Computed values

[PBEsol] ScCuIn in P63/mmc: density of states within about 0.2 eV of the Fermi level = 0.743 states/eV per atom, shear modulus (Hill average) = 45.61 GPa, Young's modulus (Hill average) = 117.1 GPa, elastic constant C11 = 174.3 GPa, elastic constant C12 = 82.02 GPa, elastic constant C13 = 57.44 GPa
[PBEsol] ScV2 in #139: density of states within about 0.2 eV of the Fermi level = 0.994 states/eV per atom, mean Fermi velocity = 2.673 10⁵ m/s
[vdW-DF3-opt1] Al3Ti2Zn (100) surface in #65, slab thickness = 3.8 Å: density of states within about 0.2 eV of the Fermi level = 1.300 states/eV per atom
[HSE06] Ti5Zr in #189: density of states within about 0.2 eV of the Fermi level = 0.566 states/eV per atom
[LDA] SiTaW, thin (010)-oriented layer, thickness ≈ 9 Å, indexed as {100} in the underlying tetragonal cell, Mo substituted for the outermost Ta: density of states within about 0.2 eV of the Fermi level = 0.818 states/eV per atom
[PBEsol] Bi2GaHf3Zr3 (10-10) surface in #189, slab thickness = 19.7 Å: density of states within about 0.2 eV of the Fermi level = 0.768 states/eV per atom
[HSE06] Al3Ir (0001) surface in #194, slab thickness = 3.9 Å: density of states within about 0.2 eV of the Fermi level = 1.312 states/eV per atom
[HSEsol] Cu5Mg in #12: density of states within about 0.2 eV of the Fermi level = 0.245 states/eV per atom
[r2SCAN] CrGaIrRu, thin (110)-oriented layer, around 10 angstroms thick, outermost chromium swapped out for manganese: density of states within about 0.2 eV of the Fermi level = 0.521 states/eV per atom, spin polarisation near the Fermi level = 35.77 %, largest spin moment on one atom = 3.933 μB
[HSE03] Al2Sc3Zn4 (001) surface in #12, slab thickness = 7.3 Å: density of states within about 0.2 eV of the Fermi level = 0.520 states/eV per atom
[MS1] GaPt2Si (001) surface in #11, slab thickness = 12.5 Å: density of states within about 0.2 eV of the Fermi level = 0.315 states/eV per atom
[BEEF-vdW] Bi2InSbTe6 (010) surface in #44, slab thickness = 6.3 Å: density of states within about 0.2 eV of the Fermi level = 0.348 states/eV per atom